DFT results

Q: What does r²SCAN give for Y substituting for Sn in δ-AuSn in P63/mmc (12.5% Y)?
A: The mean density of states in a window of roughly ±0.4 eV centred on EF is 0.366 states/eV per atom.

Task: estimate the PET-OMat-S (machine-learned potential) result for Hg substituting for Ga in Mn3GaC in R-3m (1 in 7).
Answer: substitutional energy 1.26 eV

Q: What does r2SCAN+rVV10 give for Hf₃Ti₂NbCoSb₂ in Amm2, No. 38?
A: The E_f is -0.43 eV per atom.

Q: What does MACE-MPA-0 (machine-learned potential) give for Cl at the B position in TaAlB in C2/c, No. 15 (1/10 substitution)?
A: The substitutional energy is 5.30 eV.